DFT results

Q: What does DFT (LDA) give for NiW$_5$Nb$_6$ [Immm]?
A: The theoretical band gap is 0.00 eV.

Q: What does HISS+SOC give for ordered Cs$_{1.5}$Rb$_{0.5}$Se [Fmmm]?
A: The theoretical band gap is 2.81 eV.

Task: estimate the hybrid DFT (HSE06) result for orthorhombic perovskite MoSrO$_3$ [Imma] (+1.6% biaxial strain in the (001) plane, other dimensions held).
Answer: theoretical band gap 0.00 eV

Task: estimate the hybrid DFT (HSE06) result for K$_4$Cd$_4$As$_2$BiSb [I4mm].
Answer: theoretical band gap 0.56 eV

Q: What does DD-RSH-CAM give for HgAgPS$_2$O$_2$ [C2]?
A: The theoretical band gap is 3.33 eV.

Q: What does hybrid DFT (HSE06) give for Cd$_6$S$_2$Se$_3$Te [Cm] (+0.8% biaxial strain in the (001) plane)?
A: The theoretical band gap is 1.26 eV.

Task: estimate the rVV10 result for Al$_6$MoNb [P4/mmm] (-4.5% uniaxial strain along [001]).
Answer: theoretical band gap 0.00 eV

Q: What does HSE06@PBE give for CdBaAsF [P4/nmm]?
A: The theoretical band gap is 1.64 eV.